| Crystal | Symmetry | Method | Formation energy [eV/atom] |
|---|---|---|---|
| AuBi₄InO₂₈Sn₆Y₄ | P1 | r2SCANh | -2.06 |